DFT results

[r2SCAN with HSE06 band edges] Re3Ti on an a-ZrO2 substrate (remark: a learned potential made the glass; doubtful): p-type barrier height = 3.88 eV